* tetragonal Na3PaF8 (#139): r2SCAN density-of-states mass of conduction electrons 50 m₀, conduction band effective density of states Nc at 300 K 8.8e+21 cm⁻³, energy distance from the lowest conduction band to the next 0.00 eV, hole effective mass mh* 3.9 m₀, density-of-states mass md* for holes 5.1 m₀, hole effective density of states (Nv) at 300 K 2.9e+20 cm⁻³
* MnCrSbF6 (C2/c): r2SCAN+U density-of-states mass of conduction electrons 6.7 m₀, conduction band effective density of states Nc at 300 K 4.3e+20 cm⁻³, energy distance to the next-lowest conduction band with the same spin orientation 0.00 eV, hole effective mass mh* 18 m₀, density-of-states mass md* for holes 14 m₀, hole effective density of states (Nv) at 300 K 1.3e+21 cm⁻³
* triclinic BaCu2Sb2Se6 (#2): r2SCAN+rVV10 density-of-states mass of conduction electrons 0.93 m₀, conduction band effective density of states Nc at 300 K 2.3e+19 cm⁻³, energy distance from the lowest conduction band to the next 0.59 eV, hole effective mass mh* 1.1 m₀, density-of-states mass md* for holes 2.9 m₀, hole effective density of states (Nv) at 300 K 1.2e+20 cm⁻³
* AlTi2V2S8 (Imm2): r2SCAN density-of-states mass of conduction electrons 1.6 m₀, conduction band effective density of states Nc at 300 K 5.2e+19 cm⁻³, energy distance to the next-lowest conduction band with the same spin orientation 0.10 eV, hole effective mass mh* 4.2 m₀, density-of-states mass md* for holes 3.3 m₀, hole effective density of states (Nv) at 300 K 1.5e+20 cm⁻³